Simulation summary

When the (10-10) facet of CoPd (R-3m) (6.1 Å film) is calculated with MEAM (force field), the surface energy σ is 2.01 J/m².

We ran GGA-PBEsol on the (010) facet of FeTeS (Pmn21) (9.7 Å film) (remark: doubtful: it includes the strain energy of another functional's geometry) and found that its surface energy σ is 1.65 J/m².

We ran r²SCAN on the (110) surface of Ru2PtNi2Al5 (P4/mmm) (8.5 Å film) and found that its surface energy σ is 1.83 J/m².

When the (110) facet of RuNiGe2 (P4/mmm) (8.6 Å film) is calculated with GGA-PBEsol, the surface energy σ is 0.96 J/m².

When the (001) facet of MnP-type nickel monosilicide (Pnma) (8.4 Å film) is calculated with GGA-PBEsol (remark: doubtful: it includes the strain energy of another functional's geometry), the surface energy σ is 2.15 J/m².

We ran GGA-PBE on the (100) facet of Fe2Ni (C2/m) (6.1 Å film) (remark: doubtful: it includes the strain energy of another functional's geometry) and found that its surface energy σ is 1.99 J/m².

When the (100) facet of Li2Au5 (C2/m) (4.7 Å film) is calculated with GGA-PBEsol, the surface energy σ is 0.88 J/m².

We ran PBEsol+D3(BJ) on the (110) facet of chalcopyrite magnesium silicon arsenide (I-42d) (6.3 Å film) (remark: doubtful: it includes the strain energy of another functional's geometry) and found that its surface energy σ is 1.00 J/m².

We ran PET-MAD-S 1.6 (machine-learned potential) on the (10-11) surface of ilmenite NaSbO3 (R-3) (9.0 Å film) and found that its surface energy σ is 1.17 J/m².

We ran GGA-PBE on the (110) facet of Sc3Ga2N5 (I4/mmm) (4.4 Å film) (remark: doubtful: it includes the strain energy of another functional's geometry) and found that its surface energy σ is 0.96 J/m².

We ran LDA on the (001) facet of Ti2NbN3 (I4/mmm) (6.4 Å film) (remark: doubtful: it includes the strain energy of another functional's geometry) and found that its surface energy σ is 1.96 J/m².

We ran PET-MAD-S 1.6 (machine-learned potential) on the (110) facet of HfSnS4 (Imma) (5.1 Å film) and found that its surface energy σ is 0.48 J/m².